Task: estimate the r2SCAN+U result for Ba3NiO4 (space group R-3).
Answer: phonon free energy at 50 K 39 meV per atom, phonon free energy at 100 K 35 meV per atom, phonon free energy at 200 K 17 meV per atom, phonon free energy at 298 K -12 meV per atom, phonon free energy at 600 K -139 meV per atom and phonon free energy at 1000 K -367 meV per atom

Q: What does r2SCAN+rVV10 give for AsSBr (space group P21/c) (at 300 K)?
A: The wavenumber below which vibrational modes carry 50% of the heat current is 33 1/cm and the wavenumber below which vibrational modes carry 90% of the heat current is 94 1/cm.

Task: estimate the r2SCAN meta-GGA result for Y2ScSbO7 (space group Imma).
Answer: phonon free energy at 50 K 66 meV per atom, phonon free energy at 100 K 65 meV per atom, phonon free energy at 200 K 56 meV per atom, phonon free energy at 298 K 40 meV per atom, phonon free energy at 600 K -46 meV per atom and phonon free energy at 1000 K -215 meV per atom

Task: estimate the r2SCAN+U+rVV10 result for K2Co(CO3)2·4H2O (space group P21/c).
Answer: centroid of the K-projected phonon DOS 129 1/cm, centroid of the Co-projected phonon DOS 202 1/cm, centroid of the H-projected phonon DOS 1683 1/cm, centroid of the C-projected phonon DOS 999 1/cm and centroid of the O-projected phonon DOS 462 1/cm

Task: estimate the r2SCAN+rVV10 result for PbSe3 (space group P21/m).
Answer: percent expansion of the a axis for 1% volume expansion 0.26, Δb/b (%) per 1% ΔV/V 0.09 and axial strain εc (%) at a volume strain of 1% 0.51

Q: What does r2SCAN+rVV10 give for YB (space group Cmcm)?
A: The centroid of the Y-projected phonon DOS is 143 1/cm and the centroid of the B-projected phonon DOS is 530 1/cm.

Task: estimate the HSE06 + spin-orbit coupling result for tetraindium tritelluride (In4Te3) (space group Pnnm).
Answer: thermoelectric power of the undoped crystal at 300 K with density-of-states scattering -362 μV/K, thermoelectric power of the undoped crystal at 600 K with density-of-states scattering -184 μV/K and thermoelectric power of the undoped crystal at 900 K with density-of-states scattering -111 μV/K

Q: What does r2SCAN + spin-orbit coupling give for holes in ordered Mg0.5Hg0.5S (space group P3m1) (remark: The undoped crystal's own electrons and holes change the coefficient by 10 μV/K or more up to 10¹⁸ per cm³ at 900 K, and the second set's often at heavier doping and lower temperature too. Those values hang on the gap, and on giving electrons and holes the same relaxation time. r2SCAN usually makes a gap too narrow. HSE06 gives these bands a gap of 1.72 eV)?
A: The maximum S²σ/τ at 300 K is 12 ×10¹⁰ W/(m K² s), the maximum S²σ/τ at 600 K is 29 ×10¹⁰ W/(m K² s) and the maximum S²σ/τ at 900 K is 44 ×10¹⁰ W/(m K² s).

Task: estimate the r2SCAN+rVV10 result for barium bromide iodide (BaIBr) (space group Pnma) (absolute temperature 300 K).
Answer: κph 1.1 W/(m K), lattice contribution to thermal conductivity in the isotopically pure limit 1.1 W/(m K), phonon thermal conductivity κph in grains of size 100 nm 0.98 W/(m K), lattice thermal diffusivity (D_lat) 1.0 mm²/s, isochoric heat capacity per unit volume 1.11 MJ/(m³ K) and anharmonic linewidth/frequency (heat-capacity-weighted, %) 2.4

Q: What does DFT (PBEsol) give for CsCl-type EuCd?
A: The electrical resistivity at 300 K is 20.0 uOhm cm.

Task: estimate the r2SCAN meta-GGA result for dinickel silicide (Ni2Si) (space group P-62m).
Answer: plasma frequency 4.1 eV, rms Fermi velocity √⟨v_F²⟩ 0.47 ×10⁶ m/s, N(EF) for both spins 0.30 per eV per atom, λ 0.21, transport e-ph coupling strength (λtr) 0.22 and phonon energy ħω where cumulative λtr(ω) reaches λtr/2 20 meV
As measured, Ni2Si (Pnma) has a plasma energy of 2.4 eV (optical).

Q: What does r2SCAN meta-GGA give for zinc silicon nitride (ZnSiN2) (space group I-42d)?
A: The single-axis rms displacement u_rms (Zn, 298 K) is 0.066 Å, the single-axis rms displacement u_rms (Si, 298 K) is 0.051 Å and the single-axis rms displacement u_rms (N, 298 K) is 0.059 Å.